surface reaction Al(CH<sub>3</sub>)Br<sub>2</sub>_ads → Al(CH<sub>3</sub>)Br_ads + Br_ads on single-crystal Mo(321); harmonic transition-state theory on rev-vdW-DF2 (remark: this method missed its lab check on barriers; no saddle, as the path falls straight to the products; a reactant or product has no intact minimum; further bonds break past the saddle); 300 °C reverse rate constant per site at unit coverages, log10(k/s⁻¹): 7.7